We ran GGA-PBEsol on Ca3Au2AgTl3 in No. 189 (-1.5% biaxial strain in the (0001) plane) (remark: doubtful) and found that its electronic density of states near the Fermi level (within about 0.2 eV) is 0.562 states/eV per atom and its E(ε) − E(0) is 3.366 meV atom⁻¹.
We ran LDA (VWN) on Mn2Fe5In in No. 139 and found that its electronic density of states near the Fermi level (within about 0.2 eV) is 1.370 states/eV per atom, its spin polarization near EF is 19.74 % and its max. atomic spin moment ms is 2.496 μ_B.
We ran MS-PBEl on HfHgGa2 in No. 123 and found that its electronic density of states near the Fermi level (within about 0.2 eV) is 0.341 states/eV per atom and its mean Fermi velocity ⟨vF⟩ is 7.434 10⁵ m/s.
When RuCo5Cu2 in P-6m2 is calculated with GGA-PBEsol, the electronic density of states near the Fermi level (within about 0.2 eV) is 0.947 states/eV per atom, the spin polarization near EF is -39.60 % and the max. atomic spin moment ms is 1.618 μ_B.
We ran LDA+SOC on TiPt6Sn in No. 123 and found that its electronic density of states near the Fermi level (within about 0.2 eV) is 0.317 states/eV per atom.
We ran mTASK on SnSiTe3 in P-31m (+1.5% biaxial strain in the (0001) plane) and found that its electronic density of states near the Fermi level (within about 0.2 eV) is 0.372 states/eV per atom.
When Sr2AuCuP2 in No. 187 is calculated with LAK, the electronic density of states near the Fermi level (within about 0.2 eV) is 0.104 states/eV per atom.
When Ni3Te4 in No. 166 (at 10 GPa) is calculated with r²SCAN-L, the electronic density of states near the Fermi level (within about 0.2 eV) is 0.661 states/eV per atom.
When Pt5Cu in No. 189 (+5.4% shear strain between [0001] and [1-100]) is calculated with GGA-PBEsol, the electronic density of states near the Fermi level (within about 0.2 eV) is 1.591 states/eV per atom, the E(ε) − E(0) is 5.797 meV atom⁻¹ and the tangential stress is 2.241 GPa.
We ran r²SCAN+D3(BJ) on Ta2GaSe2 in R-3m (+0.75% biaxial strain in the (0001) plane) and found that its electronic density of states near the Fermi level (within about 0.2 eV) is 0.430 states/eV per atom, its E(ε) − E(0) is 1.200 meV atom⁻¹ and its average in-plane normal stress (+ tensile, − compressive) is 1.311 GPa.
When LaBiS in No. 129 (-0.8% biaxial strain in the (001) plane) is calculated with LAK (remark: doubtful: the k-mesh, or the interpolation on it, may be too coarse), the electronic density of states near the Fermi level (within about 0.2 eV) is 0.070 states/eV per atom.
We ran DFT-LDA on Rh5Ni in Cmmm (on the lattice of Rh5Pt) and found that its electronic density of states near the Fermi level (within about 0.2 eV) is 1.907 states/eV per atom and its max. atomic spin moment ms is 0.000 μ_B.
We ran GGA-PBEsol on MoP in P-6m2 (+2% biaxial strain in the (11-20) plane, other dimensions held) and found that its electronic density of states near the Fermi level (within about 0.2 eV) is 0.409 states/eV per atom, its mean Fermi velocity ⟨vF⟩ is 5.994 10⁵ m/s, its E(ε) − E(0) is 20.00 meV atom⁻¹ and its average in-plane normal stress (+ tensile, − compressive) is 11.04 GPa.
We ran GGA-PBEsol on FePtPd3Ir3 in Pmm2 (on the lattice of FePtPd3Ni3) and found that its electronic density of states near the Fermi level (within about 0.2 eV) is 0.979 states/eV per atom, its spin polarization near EF is -3.26 % and its max. atomic spin moment ms is 2.631 μ_B.
We ran GGA-PBEsol on AgIn5 in No. 65 (+0.8% biaxial strain in the (100) plane) and found that its electronic density of states near the Fermi level (within about 0.2 eV) is 0.423 states/eV per atom, its E(ε) − E(0) is 0.636 meV atom⁻¹ and its average in-plane normal stress (+ tensile, − compressive) is 0.492 GPa.
When Ti6ZnBi2 in P-62m (on the lattice of Zr6ZnBi2) is calculated with GGA-PBEsol, the electronic density of states near the Fermi level (within about 0.2 eV) is 0.892 states/eV per atom.
When lithium peroxide in No. 194 (started as wurtzite) is calculated with GGA-PBEsol, the electronic density of states near the Fermi level (within about 0.2 eV) is 1.192 states/eV per atom and the total-energy difference E − E_P63/mmc is 548.6 meV atom⁻¹.
We ran LAK on TiRh in No. 123 and found that its electronic density of states near the Fermi level (within about 0.2 eV) is 1.086 states/eV per atom and its mean Fermi velocity ⟨vF⟩ is 3.748 10⁵ m/s.
We ran GGA-PBEsol on CuSnSb2 in No. 122 (+1.5% biaxial strain in the (001) plane) and found that its electronic density of states near the Fermi level (within about 0.2 eV) is 0.498 states/eV per atom, its E(ε) − E(0) is 1.340 meV atom⁻¹ and its average in-plane normal stress (+ tensile, − compressive) is 0.589 GPa.
When HfMgTi2As2 in I4mm is calculated with GGA-PBEsol (remark: doubtful: the average over energy may be far from the value at the Fermi level itself, and can even change the other way), the electronic density of states near the Fermi level (within about 0.2 eV) is 0.969 states/eV per atom.
We ran r2SCAN meta-GGA on MgNiN in P4/mmm (remark: doubtful: the average over energy may be far from the value at the Fermi level itself, and can even change the other way) and found that its electronic density of states near the Fermi level (within about 0.2 eV) is 0.650 states/eV per atom.
We ran SCAN on VCo3 in No. 221 and found that its electronic density of states near the Fermi level (within about 0.2 eV) is 0.582 states/eV per atom and its mean Fermi velocity ⟨vF⟩ is 3.224 10⁵ m/s.
When FeB-type TiSi in Pnma (+3% shear strain between [010] and [001]) is calculated with r²SCAN+D3(BJ)-ATM, the electronic density of states near the Fermi level (within about 0.2 eV) is 0.276 states/eV per atom, the E(ε) − E(0) is 4.223 meV atom⁻¹ and the tangential stress is 3.086 GPa.
We ran GGA-PBEsol on ordered ScMn2Si0.5Ge0.5C in No. 38 (+6.75% shear strain between [100] and [001]) and found that its electronic density of states near the Fermi level (within about 0.2 eV) is 0.644 states/eV per atom, its spin polarization near EF is 1.41 %, its max. atomic spin moment ms is 1.128 μ_B, its E(ε) − E(0) is 13.26 meV atom⁻¹ and its tangential stress is 4.972 GPa.
When MoMg6 in No. 225 is calculated with r²SCAN+SOC, the electronic density of states near the Fermi level (within about 0.2 eV) is 0.959 states/eV per atom.
We ran GGA-PBEsol on HfTiRuNi in P4mm and found that its electronic density of states near the Fermi level (within about 0.2 eV) is 0.831 states/eV per atom and its mean Fermi velocity ⟨vF⟩ is 3.310 10⁵ m/s.
We ran v2-sregTM on MnPt4Ni5 in P4/m and found that its electronic density of states near the Fermi level (within about 0.2 eV) is 1.054 states/eV per atom, its spin polarization near EF is -44.48 % and its max. atomic spin moment ms is 3.470 μ_B.
When MgGa2Te4 in No. 97 (at 4 GPa) is calculated with GGA-PBEsol, the electronic density of states near the Fermi level (within about 0.2 eV) is 0.108 states/eV per atom.
We ran r2SCAN meta-GGA on Ir5Au in No. 65 and found that its electronic density of states near the Fermi level (within about 0.2 eV) is 1.248 states/eV per atom.
When LaCoGeN in No. 129 is calculated with GGA-PBEsol, the electronic density of states near the Fermi level (within about 0.2 eV) is 0.510 states/eV per atom.
When TaZnCd2In3 in No. 12 (on the lattice of VZnCd2In3) is calculated with r²SCAN+rVV10, the electronic density of states near the Fermi level (within about 0.2 eV) is 0.222 states/eV per atom.
When Sc2V3Rh in No. 166 is calculated with r²SCAN+D3(BJ)-ATM, the electronic density of states near the Fermi level (within about 0.2 eV) is 1.437 states/eV per atom.